zirconium titanium gallium antimonide Zr$_{3}$Ti$_{3}$GaSb$_{2}$ (P-62m)
functional: HSE06
density of states N(E) averaged over approximately E$_{F}$ ± 0.4 eV: 0.308 states/eV per atom

yttrium hafnium germanide YHfGe (P4/nmm), $\mathrm{Sc_{Hf}}$, 1/8 substitution
functional: AM05
remark: doubtful: it includes the strain energy of another functional's geometry
ΔE$_{sub}$: -0.1 eV